| Formula | Space group | Theory | Result |
|---|---|---|---|
| tetragonal SnAu5Si | P4/mmm, tetragonal | DFT (r2SCAN) | mean Bader charge (Au) -0.35 e; mean Bader charge (Sn) 0.76 e; mean Bader charge (Si) 0.96 e |
| orthorhombic ThHgBa2S5 | Cmc2_1, orthorhombic | r2SCAN+rVV10 | electrons per atom (filled shells, Ba 5p) 6.0; band centre from the valence band top (filled shells, Ba 5p) -12.00 eV; electrons per atom (filled shells, Hg 5d) 9.9; band centre from the valence band top (filled shells, Hg 5d) -6.25 eV; electrons per atom (filled shells, Th 6d) 2.3; electrons per atom (filled shells, Th 5f) 0.7 |
| Mn3Nb(PO4)4 | P1 | r2SCAN+U | bulk modulus 44 GPa |
| Sc3HfPt2 | Pmc21 | DFT (r2SCAN) | permittivity at 633 nm (ε1) 3.5; permittivity at 633 nm (ε2) 19 |
| Mg5AgIn4 | P4/mmm | DFT (r2SCAN) | nearest neighbours (Mg–Ag) 2.86 Å; nearest neighbours (Mg–In) 3.15 Å |
| rhombohedral Al2Au4MgLa | R-3m, rhombohedral | DFT (r2SCAN) | field gradient Vzz (La) -0.28 ×10²¹ V/m²; field gradient's asymmetry (La) 0.00; quadrupole coupling size (La) 1.41 MHz; highest NQR line (La) 0.302 MHz; field gradient Vzz (Mg) 0.56 ×10²¹ V/m²; field gradient's asymmetry (Mg) 0.00 |
| orthorhombic TlPd2 | Pnma, orthorhombic | DFT (r2SCAN) | field gradient Vzz (Tl) 16.0 ×10²¹ V/m²; field gradient's asymmetry (Tl) 0.59 |
| Rb3CoO4 | Imm2 | r2SCAN+U | hole mass (along a) 3.0 m_e; hole mass (along b) 6.8 m_e; hole mass (along c) 12 m_e |